DFT results

Task: estimate the HSE06 hybrid DFT result for the point defect Sn_B in hexagonal BN (remark: this method missed its lab check on levels).
Answer: 0–0 transition energy for hole capture starting from charge state -1 2.81 eV, lattice reorganization energy λ (h⁺ capture, initial q = -1) 0.70 eV, ⟨ħω⟩ (h⁺ capture, initial q = -1) 85 meV, classical barrier for nonradiative hole capture in charge state -1 1.60 eV, peak emission energy E_em for hole capture at charge -1 (if radiative) 2.12 eV and emission bandwidth at room temperature for hole capture by a center of charge -1 0.59 eV

Q: What does r2SCAN meta-GGA give for V_O with added S near the a-Al2O3/a-InGaZnO4 interface (6.4 Å into the a-InGaZnO4 from interface 1) (remark: one site in one model; a metastable level in HSE06; the glass itself may hold the carrier; its depth differs with its charge; the same calculation in HSE06 missed its lab check)?
A: The +1/0 CTL referenced to the VBM of amorphous InGaZnO4 is 0.38 eV.